Calculated properties

formula & symmetry & case & measured & method & calculated band gap [eV] \\
\hline
AlN & Fm-3m & -1.5% biaxial strain in the (111) plane & unstrained AlN (phase not stated): band gap = 6.2 eV (298 K, second group's measurement, ±0.1 eV, optical absorption) & hybrid DFT (HSE06) & 6.24 \\